Calculated properties

crystal, symmetry, system, theory, remark, defect formation energy [eV]
ScPt3Ga3, R-3, "neutral native platinum interstitial, 28-atom cell, from the pure elements", PET-OMat-S (machine-learned potential), -, 0.62
Al6P4AsSb, Pm, "neutral phosphorus-site vacancy (site 2 of 4), 48-atom cell, from the pure elements", LDA, doubtful: it includes the strain energy of another functional's geometry, 4.29
MgPd4Zn2Ga, P4/mmm, "neutral zinc-site vacancy (next to 4 Ga and 8 Pd), 32-atom cell, from the pure elements", MACE-MPA-0 (machine-learned potential), -, 1.08
Ta2VPd9, P4/mmm, "neutral nitrogen in an interstitial position, 24-atom cell, from the pure elements", PET-OMat-S (machine-learned potential), not the ground state, 0.39
Mg2AuAg, P4/mmm, "neutral N interstitial, 32-atom cell, from the pure elements", SevenNet-0 (machine-learned potential), doubtful: it relaxed to a cell whose proportions differ from the given one's by over 8%, 0.40
Ti2RuPt5, Pbam, "neutral Pt-on-Ru antisite, 32-atom cell, from the pure elements", PET-OMat-S (machine-learned potential), -, -0.53
BaIrNiAs2, I-4m2, "neutral native nickel interstitial, 25-atom cell, from the pure elements", HSE06, doubtful: it includes the strain energy of another functional's geometry, 0.03
Hf2TiRh2NiAl3, Amm2, "neutral aluminum on the rhodium site, 27-atom cell, from the pure elements", r2SCAN+SOC, doubtful: it includes the strain energy of another functional's geometry, 1.37
ordered Cd0.375Zn0.625S0.625Se0.375, P1, "neutral selenium-site vacancy (next to 4 Zn), 32-atom cell, from the pure elements", SOGGA, doubtful: it includes the strain energy of another functional's geometry, 3.86
ordered Cd0.25Zn0.75O, Pm, "neutral zinc-site vacancy (site 1 of 6), 32-atom cell, from the pure elements", SOGGA, doubtful: it includes the strain energy of another functional's geometry, 5.59
In3Al3P2As4, C222, "neutral Al vacancy (next to 4 As), 24-atom cell, from the pure elements", TM, doubtful: it includes the strain energy of another functional's geometry, 3.70
Mg3Y3Ag2Zn, P31m, "neutral Mg-on-Ag antisite, 27-atom cell, from the pure elements", AM05, doubtful: it includes the strain energy of another functional's geometry, 0.81
PtAu4Ag, Cmmm, "neutral platinum on the silver site, 36-atom cell, from the pure elements", SevenNet-0 (machine-learned potential), -, 0.21
SnGeSi4N8, Pm, "neutral N vacancy (site 7 of 8), 28-atom cell, from the pure elements", MACE-MPA-0 (machine-learned potential), -, 1.02
AuAgS4, P2/c, "neutral silver-site vacancy, 24-atom cell, from the pure elements", PBEsol, -, 0.78
InBi4Te7, P-3m1, "neutral tellurium on the bismuth site (site 1 of 2), 36-atom cell, from the pure elements", rVV10, -, 0.74
Y3Au2Ag3, P31m, "neutral carbon in an interstitial position, 24-atom cell, from the pure elements", MACE-MPA-0 (machine-learned potential), -, 2.04
MgScPd4Sn2, R-3m, "neutral magnesium on the scandium site, 32-atom cell, from the pure elements", r2SCAN, -, 0.88
Sc4RhZnGa2, R-3m, "neutral gallium on the rhodium site, 32-atom cell, from the pure elements", r2SCAN-L, doubtful: it includes the strain energy of another functional's geometry, 0.64
Sr4Cu3Ga, Pmm2, "neutral strontium-site vacancy (next to 7 Cu and 6 Sr), 32-atom cell, from the pure elements", r2SCAN, -, 1.57
SrLaAgSe3, Cmcm, "neutral hydrogen in an interstitial position, 36-atom cell, from the pure elements", r2SCAN-L, doubtful: it includes the strain energy of another functional's geometry, 1.94
Janus SnSSe, P3m1, "neutral Sn-on-Se antisite, 27-atom cell, from the pure elements", r2SCAN+D3(BJ), doubtful: it includes the strain energy of another functional's geometry, 2.16
Ba2LuBiO6, Fm-3m, "neutral oxygen-site vacancy, 30-atom cell, from the pure elements", MACE-MPA-0 (machine-learned potential), -, 2.36
CdGa4Bi4S, Cm, "neutral bismuth-site vacancy (site 4 of 4), 30-atom cell, from the pure elements", SOGGA, doubtful: it includes the strain energy of another functional's geometry, 2.06
Ba3YSb3, C2/c, "neutral Sb vacancy (next to 6 Ba and 1 Y), 28-atom cell, from the pure elements", r2SCAN, -, 3.53
ordered Mg0.5Cd0.5Te, C2/m, "neutral cadmium on the tellurium site (next to 4 Cd and 2 Mg), 48-atom cell, from the pure elements", r2SCAN, -, 1.45
SrPtIn4, P21/m, "neutral O interstitial, 24-atom cell, from the pure elements", OFR2, doubtful: it includes the strain energy of another functional's geometry, -2.65
Ni2HfGe2, P4/nmm, "neutral nickel-site vacancy (4-fold site), 40-atom cell, from the pure elements", PET-OMat-S (machine-learned potential), -, 0.83
ordered Cs0.5K0.5MgSb, P4mm, "neutral cesium-site vacancy, 24-atom cell, from the pure elements", PET-MAD-S 1.6 (machine-learned potential), -, 1.75
ordered Mg0.25Zn0.75O, P2_1/m, "neutral oxygen-site vacancy (next to 6 Zn), 32-atom cell, from the pure elements", HSE06, doubtful: it includes the strain energy of another functional's geometry, 4.50
Al6P2As3Sb, Pmm2, "neutral fluorine in an interstitial position, 24-atom cell, from the pure elements", PBEsol, -, -2.88
ordered HfS1.6Se0.4, P3m1, "neutral sulfur-site vacancy (site 2 of 8), 45-atom cell, from the pure elements", r2SCAN+D3(BJ), -, 4.56